First-principles data

formula	space group	case	theory	result	observed
trigonal SnCd3Pb2Se6	P3m1	-	hybrid DFT (HSE06)	strong-absorption onset (α = 10 μm⁻¹) 1.498 eV; reflectance R at λ = 589 nm 45.44 %; refractive index at 589 nm 4.676; Im(ñ) at 589 nm 1.436; refractive index at 193 nm 1.103; Im(ñ) at 193 nm 1.576	-
monoclinic SnSeO5	C2/c	external pressure of 6 GPa	BEEF-vdW	strong-absorption onset (α = 10 μm⁻¹) 3.754 eV; reflectance R at λ = 589 nm 11.88 %; refractive index at 589 nm 2.052; Im(ñ) at 589 nm 0.000; refractive index at 193 nm 2.036; Im(ñ) at 193 nm 0.662	-
monoclinic ZrNaPO5	C2/c	(001) biaxial strain, ε = +2.4%	DD-r2SCANH	strong-absorption onset (α = 10 μm⁻¹) 7.909 eV; reflectance R at λ = 589 nm 5.992 %; refractive index at 589 nm 1.648; Im(ñ) at 589 nm 0.000; refractive index at 193 nm 1.851; Im(ñ) at 193 nm 0.000	-
orthorhombic Ga2In3AsSb4	Imm2	-	mTASK	strong-absorption onset (α = 10 μm⁻¹) 1.798 eV; reflectance R at λ = 589 nm 36.65 %; refractive index at 589 nm 3.833; Im(ñ) at 589 nm 0.920; refractive index at 193 nm 1.277; Im(ñ) at 193 nm 2.458	-
trigonal Pb2BaTe3	P-3m1	(0001) biaxial strain, ε = +1%	GW (G0W0@HSE06)	strong-absorption onset (α = 10 μm⁻¹) 2.461 eV; reflectance R at λ = 589 nm 37.31 %; refractive index at 589 nm 4.138; Im(ñ) at 589 nm 0.047; refractive index at 193 nm 0.830; Im(ñ) at 193 nm 1.337	-
monoclinic SnSr2Br8	C2/m	-	DFT (PBEsol)	strong-absorption onset (α = 10 μm⁻¹) 2.665 eV; reflectance R at λ = 589 nm 15.02 %; refractive index at 589 nm 2.189; Im(ñ) at 589 nm 0.366; refractive index at 193 nm 2.167; Im(ñ) at 193 nm 1.268	-
cubic ZnPb3S4	P-43m	lattice fixed to that of Pb3ZnSe4	DFT (PBEsol)	strong-absorption onset (α = 10 μm⁻¹) 1.786 eV; reflectance R at λ = 589 nm 30.57 %; refractive index at 589 nm 3.266; Im(ñ) at 589 nm 0.785; refractive index at 193 nm 1.209; Im(ñ) at 193 nm 1.522	-
triclinic InSO3H	P-1	lattice fixed to that of InSeO3H	DFT (PBEsol)	strong-absorption onset (α = 10 μm⁻¹) 3.260 eV; reflectance R at λ = 589 nm 14.21 %; refractive index at 589 nm 2.191; Im(ñ) at 589 nm 0.181; refractive index at 193 nm 1.957; Im(ñ) at 193 nm 0.988	-
trigonal GaInAg2O4	P-31m	-	DFT (PBEsol)	strong-absorption onset (α = 10 μm⁻¹) 2.945 eV; reflectance R at λ = 589 nm 21.71 %; refractive index at 589 nm 2.744; Im(ñ) at 589 nm 0.032; refractive index at 193 nm 1.472; Im(ñ) at 193 nm 0.769	-
BaSc2Te4O12	P-1	-	mBEEF	strong-absorption onset (α = 10 μm⁻¹) 4.239 eV; reflectance R at λ = 589 nm 11.47 %; refractive index at 589 nm 2.024; Im(ñ) at 589 nm 0.000; refractive index at 193 nm 2.234; Im(ñ) at 193 nm 1.202	-
cubic ScKFr2Cl6	Fm-3m	lattice fixed to that of Fr2KAlCl6	DFT (r2SCAN)	strong-absorption onset (α = 10 μm⁻¹) 4.915 eV; reflectance R at λ = 589 nm 8.096 %; refractive index at 589 nm 1.795; Im(ñ) at 589 nm 0.000; refractive index at 193 nm 2.250; Im(ñ) at 193 nm 0.213	-
Cu2ZnSnS4	Pmn21	-	DFT (PBEsol)	strong-absorption onset (α = 10 μm⁻¹) 1.579 eV; reflectance R at λ = 589 nm 27.69 %; refractive index at 589 nm 3.067; Im(ñ) at 589 nm 0.653; refractive index at 193 nm 2.309; Im(ñ) at 193 nm 1.935	Cu2ZnSnS4 (I-4): refractive index 2.694 (at 1549.8 nm, 300 K, spectroscopic ellipsometry)
Al3B3N3SbP2	P31m	+1.5% biaxial strain in the (0001) plane	DD-r2SCANH	strong-absorption onset (α = 10 μm⁻¹) 3.325 eV; reflectance R at λ = 589 nm 23.94 %; refractive index at 589 nm 2.916; Im(ñ) at 589 nm 0.043; refractive index at 193 nm 2.494; Im(ñ) at 193 nm 1.690	-
orthorhombic CuAsN2	Fdd2	I-42d site ordering	hybrid DFT (HSE06)	strong-absorption onset (α = 10 μm⁻¹) 2.847 eV; reflectance R at λ = 589 nm 24.31 %; refractive index at 589 nm 2.906; Im(ñ) at 589 nm 0.319; refractive index at 193 nm 2.123; Im(ñ) at 193 nm 1.041	-
orthorhombic AlGaPAs	Pmm2	-	QSGW	strong-absorption onset (α = 10 μm⁻¹) 3.403 eV; reflectance R at λ = 589 nm 26.77 %; refractive index at 589 nm 3.145; Im(ñ) at 589 nm 0.000; refractive index at 193 nm 2.145; Im(ñ) at 193 nm 2.903	-
trigonal Bi2SrO6	P-31m	-	MS1	strong-absorption onset (α = 10 μm⁻¹) 2.602 eV; reflectance R at λ = 589 nm 17.69 %; refractive index at 589 nm 2.444; Im(ñ) at 589 nm 0.126; refractive index at 193 nm 2.067; Im(ñ) at 193 nm 0.720	-
rhombohedral FeKF6	R-3	lattice fixed to that of KOsF6	DFT (r2SCAN)	strong-absorption onset (α = 10 μm⁻¹) 2.649 eV; reflectance R at λ = 589 nm 14.69 %; refractive index at 589 nm 2.242; Im(ñ) at 589 nm 0.045; refractive index at 193 nm 1.912; Im(ñ) at 193 nm 1.016	-
trigonal SnHf2S4Se2	P3m1	(0001) plane strained biaxially by +1.5%, remaining dimensions unchanged	r2SCAN+D3(BJ)	strong-absorption onset (α = 10 μm⁻¹) 2.200 eV; reflectance R at λ = 589 nm 32.54 %; refractive index at 589 nm 3.626; Im(ñ) at 589 nm 0.317; refractive index at 193 nm 2.443; Im(ñ) at 193 nm 1.863	-
cubic BiInRb2Br6	Fm-3m	-	hybrid DFT (HSE06)	strong-absorption onset (α = 10 μm⁻¹) 2.163 eV; reflectance R at λ = 589 nm 20.64 %; refractive index at 589 nm 2.588; Im(ñ) at 589 nm 0.413; refractive index at 193 nm 1.323; Im(ñ) at 193 nm 0.710	-
orthorhombic TlSnAgS3	Cmcm	(001) biaxial strain, ε = -1.6%	DFT (r2SCAN)	strong-absorption onset (α = 10 μm⁻¹) 1.818 eV; reflectance R at λ = 589 nm 37.63 %; refractive index at 589 nm 4.040; refractive index at 193 nm 1.503; Im(ñ) at 193 nm 1.846	-
rhombohedral Al8As7Sb	R3	-	TASK	strong-absorption onset (α = 10 μm⁻¹) 2.619 eV; reflectance R at λ = 589 nm 31.08 %; refractive index at 589 nm 3.518; Im(ñ) at 589 nm 0.073; refractive index at 193 nm 1.547; Im(ñ) at 193 nm 2.947	-
monoclinic Al3AsS3	Cm	-	evGW0@r2SCAN	strong-absorption onset (α = 10 μm⁻¹) 4.917 eV; reflectance R at λ = 589 nm 15.66 %; refractive index at 589 nm 2.310; Im(ñ) at 589 nm 0.000; refractive index at 193 nm 3.296; Im(ñ) at 193 nm 1.433	-
tetragonal Bi2LaO4Cl	P4/mmm	(001) biaxial strain, ε = +1%	r2SCAN+rVV10	strong-absorption onset (α = 10 μm⁻¹) 3.658 eV; reflectance R at λ = 589 nm 18.24 %; refractive index at 589 nm 2.489; Im(ñ) at 589 nm 0.065; refractive index at 193 nm 2.494; Im(ñ) at 193 nm 1.807	-
2H-tungsten ditelluride	-	external pressure of 2 GPa	DD-RSH-CAM	strong-absorption onset (α = 10 μm⁻¹) 1.685 eV; reflectance R at λ = 589 nm 42.06 %; refractive index at 589 nm 4.410; Im(ñ) at 589 nm 1.085; refractive index at 193 nm 1.600; Im(ñ) at 193 nm 2.460	-